[PW91] TiZrBa2O6 in No. 123, P = 8 GPa: computed lowest direct bandgap = 2.385 eV
[CHGNet 0.3.0 (machine-learned potential)] AlY3O6 in No. 146, +1.6% equibiaxial strain in (0001), other strain components zero: strain energy per atom = 7.816 meV/atom, mean in-plane normal stress in the tension-positive convention = 5.952 GPa
[LDA] AlZn in No. 166, (0001) biaxial strain, ε = +3%: density of states N(E) averaged over approximately EF ± 0.2 eV = 0.286 states/eV per atom, avg. Fermi velocity vF = 14.41 10⁵ m/s
[PET-OMAD-S (machine-learned potential)] SnGe in No. 156, +2% equibiaxial strain in (0001), other strain components zero: strain energy per atom = 7.608 meV/atom, mean in-plane normal stress in the tension-positive convention = 2.048 GPa
[vdW-DF] Ti2WNbO8 in No. 6: V/N = 11.5 A^3/atom
[PBEsol] VSnS2Se2, free-standing 2D crystal: nearest-neighbor distance averaged over all atoms = 2.429 Å, thickness between the outermost atoms = 3.118 Å, length of lattice vector a = 3.404 Å, b = 6.400 Å, average of the 6 shortest interatomic distances from the V site = 2.448 Å
[HSE06@PBE] NaH in Fm-3m, +2.4% uniaxial strain along [001], other dimensions held: computed band gap Eg = 4.78 eV
[SevenNet-0 (machine-learned potential)] ZnHgS2 in P-4m2, -0.75% uniaxial strain along [100]: lowest Γ-point phonon frequency excluding acoustic modes (imaginary reported as negative) = 51.58 cm⁻¹
[r2SCAN] HfCa4N4 in No. 2, (100) biaxial strain, ε = -1%: length of lattice vector a = 6.127 Å, b = 6.048 Å, length of lattice vector c = 9.175 Å, calculated density = 4.372 g/cm³, nearest-neighbor distance averaged over all atoms = 2.219 Å, distance from nitrogen to the closest atom in its first coordination shell = 2.036 Å
[GFN1-xTB (tight binding)] In6P3As2Sb in No. 115: V/N = 28.2 A^3/atom
[r2SCAN+D3(BJ)] Sn4S3Se4Te in No. 156, -1.5% strain applied along the [0001] axis: V/N = 25.4 A^3/atom
[PBE] zinc-blende CdTe in F-43m: energy relative to the rock-salt phase = -179.9 meV/atom
[r2SCAN+D3(BJ)] GeSiN2O in No. 9 (remark: doubtful: it includes the strain energy of another functional's geometry): configurational energy (Cm ordering taken as zero) = 7.586 meV/atom
[MACE-MPA-0 (machine-learned potential)] rutile RuO2, (001) biaxial strain, ε = -1.2%: strain energy per atom = 2.308 meV/atom, mean in-plane normal stress in the tension-positive convention = -2.837 GPa
[PBE+U] FeNiSiO4 in Pnma: maximum site-projected spin moment = 3.750 μB
[PET-OMAD-S+D3(BJ) (machine-learned potential)] AlGaIn2O6 in No. 8, [010] axis strained by +1.6%, remaining dimensions unchanged: strain energy per atom = 2.100 meV/atom, axial stress under uniaxial loading (tensile positive) = 3.626 GPa
[rigid-ion Morse (force field)] SnSiO4 in Imm2: G_Hill = 16.58 GPa, modulus of elasticity (Hill average) = 46.66 GPa, Poisson's ratio νH in the Hill approximation = 0.407, aggregate compressional wave velocity VP = 6.510 km s⁻¹, aggregate shear-wave velocity VS = 2.573 km s⁻¹, Debye characteristic temperature from elastic data = 303.9 K
[PBEsol] HgCdTe2 in No. 115: length of lattice vector a = 4.604 Å, length of lattice vector c = 6.496 Å, calculated density = 6.853 g/cm³, nearest-neighbor distance averaged over all atoms = 2.815 Å, distance from mercury to the closest atom in its first coordination shell = 2.821 Å, maximum first-shell Hg–neighbour separation r_max = 2.821 Å
[SevenNet-l3i5 (machine-learned potential)] Ti3SrBa2O9 in No. 164: G_Hill = 98.47 GPa, modulus of elasticity (Hill average) = 246.0 GPa, elastic stiffness coefficient c11 = 300.4 GPa, elastic stiffness coefficient c12 = 98.61 GPa, elastic stiffness coefficient c13 = 91.85 GPa, elastic stiffness coefficient c33 = 304.5 GPa
[SevenNet-0 (machine-learned potential)] Be2KBO3F2 in No. 167: ΔEf = -2.87 eV per atom
[PBEsol] TaNbN2 in P-6, -0.5% biaxial strain in the (0001) plane: length of lattice vector a = 5.163 Å, length of lattice vector c = 5.801 Å, calculated density = 11.23 g/cm³, nearest-neighbor distance averaged over all atoms = 2.069 Å, distance from niobium to the closest atom in its first coordination shell = 2.034 Å, maximum first-shell Nb–neighbour separation r_max = 2.163 Å
[PBE] LuLa5O9 in No. 156 (remark: doubtful): hole effective mass (harmonic mean over directions) = 5.157 m_e
[rigid-ion Morse (force field)] SrAl2TiO6 in Imm2, -1% biaxial strain in the (010) plane: V/N = 10.3 A^3/atom
[Tersoff (force field)] Ge3Si in No. 164, (11-20) biaxial strain, ε = -1%: lowest Γ-point phonon frequency excluding acoustic modes (imaginary reported as negative) = 73.34 cm⁻¹